{"formula": "scheelite-type hafnium germanate", "case": "Sb on the Ge site (Sb_Ge), substituted fraction x = 1/4", "xc": "DFT (LDA)", "remark": "doubtful: it includes the strain energy of another functional's geometry", "substitutional energy [eV]": 2.75}
{"formula": "ordered Cd0.5Hg0.5Te", "sg": "P-4m2, No. 115", "case": "Bi on the Cd site (Bi_Cd), substituted fraction x = 1/8", "xc": "DFT-PBEsol", "remark": "doubtful", "substitutional energy [eV]": 1.75}
{"formula": "3C-SiC", "sg": "F-43m", "case": "B substituting for Si, 1 in 16", "xc": "WC", "remark": "doubtful: it includes the strain energy of another functional's geometry", "substitutional energy [eV]": 2.34}
{"formula": "ordered MgS0.5Se0.5", "sg": "R3m, No. 160", "case": "In on the Mg site (In_Mg) (next to 3 S and 1 Se), substituted fraction x = 1/14", "xc": "DFT-PBEsol", "substitutional energy [eV]": 2.57}
{"formula": "Ga2AlAs3 (gallium aluminum arsenide)", "sg": "Imm2, No. 44", "case": "Zn on the Ga site (Zn_Ga), substituted fraction x = 1/10", "xc": "DFT-PBE", "remark": "doubtful: it includes the strain energy of another functional's geometry", "substitutional energy [eV]": 1.06}
{"formula": "Sc2InAlN4", "sg": "Pmm2", "case": "Cd substituting for Al, 1 in 4", "xc": "MACE-MPA-0 (machine-learned potential)", "substitutional energy [eV]": 3.00}
{"formula": "SnGeSb2Te5", "sg": "Cm", "case": "Cl substituting for Te (site 2 of 5), 1 in 20", "xc": "DFT-PBEsol", "remark": "doubtful: it includes the strain energy of another functional's geometry", "substitutional energy [eV]": -1.01}
{"formula": "alpha-aluminium fluoride", "sg": "R-3c, No. 167", "case": "Ga on the Al site (Ga_Al), substituted fraction x = 1/8", "xc": "DFT-PBEsol", "substitutional energy [eV]": 3.91}
{"formula": "kesterite-type CZTS", "case": "Cd on the Zn site (Cd_Zn), substituted fraction x = 1/4", "xc": "PET-OMAD-S (machine-learned potential)", "substitutional energy [eV]": 0.49}
{"formula": "BiSbTe3", "sg": "R3m, No. 160", "case": "Zn on the Sb site (Zn_Sb), substituted fraction x = 1/7", "xc": "DFT (LDA)", "remark": "doubtful: it includes the strain energy of another functional's geometry", "substitutional energy [eV]": 0.52}
{"formula": "RbKH2", "sg": "R-3m", "case": "Na substituting for K, 1 in 7", "xc": "r2SCAN+D3(BJ)", "remark": "doubtful: it includes the strain energy of another functional's geometry", "substitutional energy [eV]": 0.35}
{"formula": "La2NP", "sg": "R-3m", "case": "Ca substituting for La, 1 in 14", "xc": "WC", "substitutional energy [eV]": 1.21}
{"formula": "ordered Hf0.5Zr0.5N", "sg": "R-3m, No. 166", "case": "Pb on the Zr site (Pb_Zr), substituted fraction x = 1/7", "xc": "DFT-PBEsol", "substitutional energy [eV]": 6.89}
{"formula": "Na2AlInSi4O12", "sg": "C2", "case": "Sr substituting for Na (site 2 of 2), 1 in 4", "xc": "DFT-r2SCAN", "remark": "doubtful: it includes the strain energy of another functional's geometry", "substitutional energy [eV]": 0.82}
{"formula": "InGa2N3 (indium gallium nitride)", "sg": "R3, No. 146", "case": "Cd on the In site (Cd_In) (site 2 of 2), substituted fraction x = 1/4", "xc": "PBE+D3", "remark": "doubtful: it includes the strain energy of another functional's geometry", "substitutional energy [eV]": 1.98}
{"formula": "Y-Sc-Pt-Bi compound YScPt2Bi2", "sg": "P-4m2, No. 115", "case": "Sb on the Bi site (Sb_Bi) (site 2 of 2), substituted fraction x = 1/8", "xc": "DFT-PBE", "remark": "doubtful: it includes the strain energy of another functional's geometry", "substitutional energy [eV]": -0.69}